r2SCAN meta-GGA gives NaGd2Os5Si5 in P4/nmm an enthalpy of formation of -0.5 eV/atom.
r2SCAN meta-GGA predicts that tetragonal Fe4BSb2 in I4/mcm (remark: the magnetic order is undecided) has a total magnetic moment per atom of 1.4 μ_B/atom.
r2SCAN meta-GGA predicts that triclinic Li2SrBr4 in P-1 has an enthalpy of formation of -2.0 eV/atom.
r2SCAN meta-GGA gives orthorhombic Y7Co6Al5 in Pmn2_1 a density ρ of 5.32 g/cc, a decomposition energy (negative if stable) of 52 meV atom⁻¹, an E_coh of 4.46 eV/atom and an electronic density of states at the Fermi level N(EF) of 0.51 per eV per atom.
DFT (PBEsol) predicts that a (102)-oriented surface of triclinic Ga5Al3TiO14 in P1 has a specific surface energy of 1.4 J/m2.
r2SCAN meta-GGA predicts that cubic MnAl4 in Im-3m has a cell volume per atom of 18 Å³/atom.
HSE06 hybrid DFT predicts that orthorhombic palladium(II) fluoride in Pbcn has a total magnetic moment per atom of 0.0 μ_B/atom.
r2SCAN+rVV10 gives tetragonal Ba2LuHO3 in P4/nmm a cell volume per atom of 18 Å³/atom.
r2SCAN meta-GGA predicts that orthorhombic WNi5Cu3 in Pmm2 has a cell volume per atom of 11 Å³/atom.
r2SCAN meta-GGA predicts that ScInAl2O6 in P21/m has an enthalpy of formation of -3.1 eV/atom.
r2SCAN+rVV10 predicts that orthorhombic Sr8O7 in Cmme has a total magnetic moment per atom of 0.0 μ_B/atom.
r2SCAN+U gives CrUO4 in Pbcn a total magnetic moment per atom of 0.7 μ_B/atom.